Computed values

kawazulite (Bi2Te2Se), +1.8% shear deformation between [11-20] and [1-100]
functional: rVV10
strain energy: 0.899 meV/atom
shear component of the stress tensor: 0.470 GPa

ordered Hg0.25Zn0.75S0.5Te0.5 [P3m1]
functional: optB88-vdW
volume per atom: 27 Å³ per atom

Zn3CdAs8 [P-3m1]
functional: DFT-r2SCAN
heat of formation: 0.1 eV atom⁻¹

VRu2Si [P4/mmm]
functional: DFT-HSE06
N(E) within ~0.2 eV of E_F: 0.550 states/eV per atom
mean carrier speed at the Fermi energy: 4.378 10⁵ m/s

Y2HfAs3 [P-3m1], lattice parameters set to Y2HfP3 values
functional: DFT-r2SCAN
avg. NN distance r_NN: 2.735 Å
⟨d⟩ from the As site to its 6 NNs: 2.757 Å

TiPdAl [P63/mmc]
functional: DFT-r2SCAN
volume per atom: 15 Å³ per atom

α-tantalum hemicarbide [P-3m1]
functional: LDA (VWN)
N(E) within ~0.2 eV of E_F: 0.249 states/eV per atom

ScInTe3 [Cmc21]
functional: r2SCAN+rVV10
orientationally averaged effective hole mass (harmonic average): 0.404 m₀

cubic perovskite rubidium magnesium chloride
functional: r2SCAN+D4
min. optical phonon freq. at Γ (imag. as negative): 75.81 cm-1
mean electronic dielectric constant ε_∞: 2.720
static refractive index n(0) averaged over directions: 1.649
optical birefringence (extraordinary minus ordinary): 0.000

PbSiGe2 [C2/m]
functional: DFT-PBEsol
N(E) within ~0.2 eV of E_F: 0.090 states/eV per atom
isotropic shear modulus μ (Hill approximation): 30.79 GPa
Young's modulus E in the Hill approximation: 77.94 GPa
Hill-averaged Poisson ratio: 0.266
longitudinal wave speed c_L in a polycrystal: 3.981 km s⁻¹
polycrystalline shear wave velocity: 2.248 km s⁻¹

BaMg2Ge2 [I4/mmm]
functional: BEEF-vdW
heat of formation: -0.5 eV atom⁻¹

ordered In0.5Ga1.5S2Te [P1]
functional: DFT-PBEsol
longitudinal wave speed c_L in a polycrystal: 3.301 km s⁻¹
polycrystalline shear wave velocity: 1.912 km s⁻¹
θ_D from elastic constants: 212.9 K

Al2B2P3Sb [R3m]
functional: PET-MAD-S 1.6 (machine-learned potential)
volume per atom: 18 Å³ per atom

VRuPtAu [Pmmm], (100) plane strained biaxially by +3%
functional: MACE-MPA-0 (machine-learned potential)
strain energy: 22.90 meV/atom
average in-plane stress (tensile positive): 7.427 GPa

Mg4Sc4CoNi [Cmmm]
functional: SOGGA11
net magnetization: 0.0 μB per atom

Sr4HfPbO8 [P2/m]
functional: DFT (LDA)
electron band mass: 0.49 m₀

ordered W1.5Mo1.5Pt [P-4m2]
functional: DFT-HSE06
remark: without LO-TO splitting
highest optical phonon frequency at Γ: 233 cm-1

GeSi3 [R-3], -0.5% uniaxial strain along [0001]
functional: GFN1-xTB (tight binding)
N(E) within ~0.2 eV of E_F: 0.141 states/eV per atom
strain energy: 0.202 meV/atom
uniaxial tensile stress (negative in compression): -0.581 GPa

ZrTe2 [Fd-3m]
functional: DFT-HSE06
volume per atom: 32 Å³ per atom

Zn3Se2Te [P3m1]
functional: MS-B86bl
heat of formation: -0.5 eV atom⁻¹

ordered AlP0.5As0.5 [P3m1], uniaxial [0001] strain of -1.5%
functional: DFT-r2SCAN
unit-cell edge length a: 3.944 Å
length of lattice vector c: 6.369 Å
ρ: 3.095 g cm⁻³
avg. NN distance r_NN: 2.384 Å
shortest bond length from P to its first coordination sphere: 2.361 Å
longest P–neighbour distance in the first coordination sphere: 2.391 Å

AlSiP [R3m], (11-20) in-plane biaxial strain of +2.25%, no out-of-plane cell relaxation
functional: DFT-r2SCAN
avg. NN distance r_NN: 2.371 Å
shortest bond length from Si to its first coordination sphere: 2.323 Å
longest Si–neighbour distance in the first coordination sphere: 2.542 Å

nickel carbodiimide (NiCN2) [R-3m], (0001) plane strained biaxially by -3%
functional: DFT (LDA)
largest single-site spin moment (m_max): 1.057 Bohr magnetons

LiCu2VSeS3 [Cm]
functional: DFT (LDA)
remark: doubtful
mean electronic dielectric constant ε_∞: 6.318
static refractive index n(0) averaged over directions: 2.514